First-principles data

Task: estimate the transition-state theory on rev-vdW-DF2//r2SCAN+rVV10 result for the reaction C3H9Si* + H2 → C3H10Si + H* at a full inhibitor layer of (dimethylamino)trimethylsilane (bound by SiMe3(NMe2) + H* → SiC3H9* + C2H7N; 2.8 per nm²) on amorphous SiO2 with 4.1 OH/nm² (1.45 nm² supercell, gas pressure 10 Pa) (remark: r2SCAN+rVV10 missed its lab check on layers' densities and losses; one patch of a glass that a learned potential made; the slab has a lower form).
Answer: Arrhenius activation energy at 250 °C, relative to the adsorbed state 2.38 eV, log10 k_fwd (k_fwd in s⁻¹, adsorbed reactant) at 250 °C -13.8, log10(k_−1/s⁻¹) for the reverse step at 250 °C -2.8 and log10 of the probability of reaction per gas-surface collision at 250 °C -25.6